{"compound": "PtC₈H₁₂S₄", "space_group": "P1̄, triclinic", "method": "r²SCAN+rVV10 shifted to the HSE06 gap", "direct absorption at 589 nm [per μm]": 5.8}